Computed values

Formula  Space group  System  Theory  Density of electronic states g(E) within roughly 0.2 eV on either side of the Fermi level [states/eV per atom]
IrZnIn2  P63/mmc  (11-20) surface, 11.1 Å film  r2SCAN  0.358